[r2SCAN] hexagonal CuNiLa2Ge2 in P-6m2: nearest neighbours (Cu–Ge) = 2.42 Å, nearest neighbours (Ni–Ge) = 2.42 Å, nearest neighbours (La–Ni) = 3.19 Å
[r2SCAN] orthorhombic Bi2Zr3Te in Cmcm: nearest neighbours (Zr–Bi) = 2.90 Å, nearest neighbours (Zr–Te) = 3.00 Å
[r2SCAN] tetragonal AgRaF4 in I4/mcm: nearest neighbours (Ag–F) = 2.09 Å, nearest neighbours (Ra–F) = 2.74 Å
[r2SCAN] Ta4AlB10 in P6/mmm: nearest neighbours (B–B) = 1.76 Å, nearest neighbours (Al–B) = 2.39 Å, nearest neighbours (Ta–B) = 2.40 Å
[r2SCAN] orthorhombic Y2AsO in Pmmn: nearest neighbours (Y–O) = 2.24 Å, nearest neighbours (Y–As) = 2.93 Å
[r2SCAN] hexagonal Ga4Pt6Ca in P-6m2: nearest neighbours (Pt–Ga) = 2.50 Å, nearest neighbours (Ca–Ga) = 3.16 Å
[r2SCAN] RbLaTe2O8 in C2/c: nearest neighbours (Te–O) = 1.84 Å, nearest neighbours (La–O) = 2.32 Å, nearest neighbours (Rb–O) = 2.89 Å
[r2SCAN] triclinic SnPtRh3 in P-1: nearest neighbours (Rh–Pt) = 2.68 Å, nearest neighbours (Rh–Sn) = 2.69 Å, nearest neighbours (Rh–Rh) = 2.73 Å
[r2SCAN+U+rVV10] rhombohedral MnFr4Sb2Cl12 in R-3m: nearest neighbours (Sb–Cl) = 2.49 Å, nearest neighbours (Mn–Cl) = 2.52 Å, nearest neighbours (Fr–Cl) = 3.69 Å
[r2SCAN] monoclinic NpSc2Li2S6 in C2/m: nearest neighbours (Sc–S) = 2.58 Å, nearest neighbours (Li–S) = 2.62 Å, nearest neighbours (Np–S) = 2.66 Å
[r2SCAN] rhombohedral Ir2Cs3O6 in R-3: nearest neighbours (Ir–O) = 2.00 Å, nearest neighbours (Cs–O) = 2.93 Å
[r2SCAN] CsNa(BF4)2 in R-3: nearest neighbours (B–F) = 1.40 Å, nearest neighbours (Na–F) = 2.29 Å, nearest neighbours (Cs–F) = 3.09 Å